{"compound": "Na2YAgI2Br4", "space_group": "P1, no. 1", "method": "PBEsol", "bulk modulus B_0 [GPa]": 17}
{"compound": "MgCuAl", "space_group": "Imma, no. 74", "method": "HSE06", "bulk modulus B_0 [GPa]": 82}
{"compound": "Ta3Ir5", "space_group": "Amm2", "method": "MACE-MPA-0 (machine-learned potential)", "bulk modulus B_0 [GPa]": 325}
{"compound": "ordered Mg0.5Cd0.5Sc", "space_group": "P4/mmm, no. 123", "method": "HSE06", "bulk modulus B_0 [GPa]": 61}
{"compound": "Ti3Co2Ir3", "space_group": "P-62m, no. 189", "method": "PET-OMat-S (machine-learned potential)", "bulk modulus B_0 [GPa]": 208}
{"compound": "InGaSSe", "space_group": "P63mc", "method": "rVV10", "bulk modulus B_0 [GPa]": 30}
{"compound": "SrAgZnSi2", "space_group": "I-4m2", "method": "PBEsol", "bulk modulus B_0 [GPa]": 80}
{"compound": "ordered HfTa0.5Nb0.5Ge", "space_group": "Immm, no. 71", "method": "PET-OMAD-S (machine-learned potential)", "bulk modulus B_0 [GPa]": 147}
{"compound": "Cd4Zn2S3Se3", "space_group": "P3m1, no. 156", "method": "Stillinger-Weber (force field)", "bulk modulus B_0 [GPa]": 65}
{"compound": "Hf2PdN", "space_group": "R3m, no. 160", "method": "PET-OMAD-S (machine-learned potential)", "bulk modulus B_0 [GPa]": 178}
{"compound": "Mg3GaC", "space_group": "Pm-3m", "method": "PBEsol", "bulk modulus B_0 [GPa]": 67}
{"compound": "K2ScTlI6", "space_group": "R3, no. 146", "method": "PBEsol", "bulk modulus B_0 [GPa]": 13}
{"compound": "ordered PTeSe0.5S0.5", "space_group": "P-1, no. 2", "method": "rev-vdW-DF2", "bulk modulus B_0 [GPa]": 17}
{"compound": "MoWGe2Si2", "space_group": "C2/m", "method": "PET-MAD-S 1.6 (machine-learned potential)", "bulk modulus B_0 [GPa]": 185}
{"compound": "Pb4CGe3", "space_group": "P3m1, no. 156", "method": "LDA", "bulk modulus B_0 [GPa]": 46}
{"compound": "NiGaP", "space_group": "F-43m, no. 216", "method": "LDA", "bulk modulus B_0 [GPa]": 153}
{"compound": "MgPt6Si", "space_group": "P4/mmm, no. 123", "method": "MACE-MPA-0 (machine-learned potential)", "bulk modulus B_0 [GPa]": 209}
{"compound": "GaAlB2P4", "space_group": "Cm", "method": "PBEsol", "bulk modulus B_0 [GPa]": 116}
{"compound": "Nb6IrNi", "space_group": "Pm-3, no. 200", "method": "HSE06", "bulk modulus B_0 [GPa]": 223}
{"compound": "YZr2Rh3", "space_group": "P4/mmm, no. 123", "method": "PBEsol", "bulk modulus B_0 [GPa]": 143}
{"compound": "Ir3Zn", "space_group": "Cmmm, no. 65", "method": "PBEsol", "bulk modulus B_0 [GPa]": 308}
{"compound": "YAgS2", "space_group": "P2/m, no. 10", "method": "PET-OMAD-S (machine-learned potential)", "bulk modulus B_0 [GPa]": 58}
{"compound": "Ta2PtCu3", "space_group": "R-3m, no. 166", "method": "PBEsol", "bulk modulus B_0 [GPa]": 226}
{"compound": "Na2LiRhH6", "space_group": "Fm-3m, no. 225", "method": "vdW-DF3-opt1", "bulk modulus B_0 [GPa]": 43}
{"compound": "Pd7Ga", "space_group": "Fm-3m, no. 225", "method": "PBEsol", "bulk modulus B_0 [GPa]": 198}
{"compound": "Al5P2As3", "space_group": "Imm2", "method": "PBEsol", "bulk modulus B_0 [GPa]": 78}
{"compound": "Ga3AlSbAs3", "space_group": "Pmm2", "method": "MACE-MPA-0 (machine-learned potential)", "bulk modulus B_0 [GPa]": 59}
{"compound": "SrCd2TeO6", "space_group": "R-3, no. 148", "method": "optPBE-vdW", "bulk modulus B_0 [GPa]": 108}
{"compound": "ordered InAl0.5Ga0.5BAs3", "space_group": "P1, no. 1", "method": "PET-OMat-S (machine-learned potential)", "bulk modulus B_0 [GPa]": 70}
{"compound": "BaCuSn3", "space_group": "I4mm, no. 107", "method": "optB88-vdW", "bulk modulus B_0 [GPa]": 48}
{"compound": "TiMg2", "space_group": "P6/mmm, no. 191", "method": "EAM (force field)", "bulk modulus B_0 [GPa]": 76}
{"compound": "ReNi8", "space_group": "I4/mmm, no. 139", "method": "MACE-MPA-0 (machine-learned potential)", "bulk modulus B_0 [GPa]": 230}